TaSe3(001) on a VN(100) substrate
functional: r2SCAN+rVV10
W_sep: 0.82 J m⁻²
d_min (film–substrate): 2.56 Å
interfacial contact potential: 1.94 eV

Al3Sc(111) on IrO2(100) (rutile structure)
functional: r2SCAN+rVV10
remark: the interface didn't stay intact
interfacial separation: -0.68 Å

P63/mmc Pt2B(10-10) on P-1 Ca2V2O7(001)
functional: r2SCAN+rVV10
d_min (film–substrate): 1.38 Å
interface dipole Δ: 0.01 eV

AlP(110) covered by Ag5SbS4(010)
functional: r2SCAN+rVV10 with HSE06 band edges
VBM of Ag5SbS4 relative to AlP: 0.42 eV
CBM of Ag5SbS4 relative to AlP: -0.37 eV

Mo3Si–diamond(110) interface
functional: r2SCAN with HSE06 band edges
remark: this method failed its lab check
barrier height ΦBn: 4.36 eV
barrier height ΦBp: 0.93 eV

Pbam Bi2Al4O9(010) on P-4m2 InGaSb2(100) [zincblende (110)]
functional: r2SCAN+rVV10 with HSE06 band edges
VBM of Bi2Al4O9 relative to InGaSb2: -2.84 eV
CBM of Bi2Al4O9 relative to InGaSb2: 0.91 eV

phosphorus substituted for nitrogen at the interface of Al0.25Ga0.75N grown on GaN(0001), sheet concentration of 2.85×10¹⁴ atoms/cm²
functional: r2SCAN meta-GGA
interface segregation energy with respect to a bulk-like site in GaN: -0.02 eV
interface segregation energy with respect to a bulk-like site in Al0.25Ga0.75N: -0.35 eV
energy change on moving the impurity from the interior of GaN to the interior of Al0.25Ga0.75N: 0.33 eV
change in the band discontinuities ΔEv and ΔEc (Al0.25Ga0.75N minus GaN): -0.19 eV

W2C(010) on a Nb2Se(001) substrate
functional: r2SCAN+rVV10
W_sep: 2.87 J m⁻²
d_min (film–substrate): 2.13 Å
interfacial contact potential: 1.13 eV

interface of Ge with GaAs0.0625P0.8125Sb0.125, coherently strained to (110)-oriented Ge
functional: HSE06 with spin–orbit coupling
remark: this method failed a lab check: barrier for electrons
CBM of GaAs0.0625P0.8125Sb0.125 relative to Ge: 0.223 eV

zirconium substitution for nickel at the NiSi(101)/Si(111) interface, sheet concentration of 1.95×10¹⁴ atoms/cm²
functional: HSE06 hybrid DFT
remark: another sort of site lies lower; a lone dopant may differ; an idealized interface; the same calculation in r2SCAN failed its lab check
n-type Schottky barrier ΦBn: 0.61 eV
hole barrier height: 0.55 eV

ZrIr3–CdSe(0001) interface
functional: r2SCAN meta-GGA
specific interface energy γi: 0.86 J m⁻²

Au(100) on top of CsF(100)
functional: r2SCAN+rVV10 with HSE06 band edges
remark: this method failed a lab check: a barrier's change between two metals on one substrate
barrier height ΦBn: 5.17 eV
barrier height ΦBp: 2.17 eV

MgSiAs2(110) covered by AgGaSe2(110)
functional: r2SCAN+rVV10
remark: not checked against measurements
VBM of AgGaSe2 relative to MgSiAs2: -0.09 eV
CBM of AgGaSe2 relative to MgSiAs2: -0.72 eV

AlGaAs2(001) [zincblende (100)] covered by BaWO4(001)
functional: r2SCAN+rVV10 with HSE06 band edges
VBM of BaWO4 relative to AlGaAs2: -4.29 eV
CBM of BaWO4 relative to AlGaAs2: 0.17 eV

film of La(001) on Ti-terminated Ti2SnC(0001)
functional: r2SCAN+rVV10
interfacial separation: 2.88 Å

amorphous Zr0.9Sc0.1O1.19N0.51 on GaN
functional: r2SCAN with hybrid band edges
remark: a learned potential made the glass
hole injection barrier: 0.136 eV

Zr(10-10) on a SrAu2O4(100) substrate
functional: r2SCAN+rVV10
d_min (film–substrate): 1.97 Å
interface dipole Δ: -0.98 eV

NbZn3–AlGaAs2(001) interface
functional: r2SCAN with HSE06 band edges
remark: this method failed its lab check
barrier height ΦBn: 0.82 eV
barrier height ΦBp: 0.92 eV

interface of GaSb with In0.25Al0.75As0.6875Sb0.3125, coherently strained to (110)-oriented GaSb
functional: HSE06 with spin–orbit coupling
CBM of In0.25Al0.75As0.6875Sb0.3125 relative to GaSb: -0.156 eV
VBM of GaSb relative to In0.25Al0.75As0.6875Sb0.3125: 0.573 eV
calculated Eg(GaSb): 0.593 eV
calculated Eg(In0.25Al0.75As0.6875Sb0.3125): 1.011 eV

P4/nmm ZrS(001) on F-43m GaSb(110)
functional: r2SCAN+rVV10 with HSE06 band edges
remark: this method failed a lab check: a barrier's change between two metals on one substrate
barrier height ΦBn: 0.50 eV
barrier height ΦBp: 0.12 eV

PtSn2(111) on a cubic HfO2(111) substrate
functional: r2SCAN+rVV10
remark: this method failed a lab check: work of separation
W_sep: 0.43 J m⁻²

a-Sn0.8La0.2O1.9/4H-SiC gate stack
functional: r2SCAN with hybrid band edges
remark: a learned potential made the glass; this method failed a lab check: barrier for electrons
electron injection barrier: -1.495 eV

Ag2ZnSiS4(010) covered by WS2(0001)
functional: r2SCAN+rVV10 with HSE06 band edges
VBM of WS2 relative to Ag2ZnSiS4: 1.05 eV
CBM of WS2 relative to Ag2ZnSiS4: -0.43 eV

GaAsO4(0001) covered by IrF3(0001)
functional: r2SCAN+rVV10 with HSE06 band edges
VBM of IrF3 relative to GaAsO4: 2.86 eV
CBM of IrF3 relative to GaAsO4: 0.78 eV